[DFT-PBE] cubic vanadium monohydride [Fm-3m], constrained to the CoH lattice: theoretical E_gap = 0.00 eV
[PBEsol+D3(BJ)] NaSr2SiI [P4mm], +2% uniaxial strain along [001]: theoretical E_gap = 0.00 eV